Calculated properties

[r2SCAN on HSE06 geometries] gallium(III) nitride (GaN), (Beᵢ–Li_Ga) defect complex, charge +1, spin 1/2, about Cs symmetry, nucleus: Ga with 4 N at 1.89 to 2.03 Å and 1 Li at 2.28 Å, 2.03 Å from the atom with the most spin (remark: the isotropic part lacks core polarization; in a test radical the isotropic part was over 25% off the all-electron value): isotropic hyperfine parameter a(⁶⁹Ga) = -92.6 MHz, axial hyperfine coupling constant b of ⁶⁹Ga (with A∥ = a + 2b) = 2.55 MHz